Calculated properties

compound, space group, method, magnetization M [μB/atom]
AsInSr, No. 129, DFT (r2SCAN), 0.00
K₄O₄Sn, No. 2, DFT (r2SCAN), 0.00